DFT results

Calculations on HCHO adsorbate on the clean (111) surface of rhodium (molecular adsorbate, areal density 1.01 nm⁻²) with rev-vdW-DF2 yield a shortest bond from adsorbate C to surface Rh of 2.08 Å.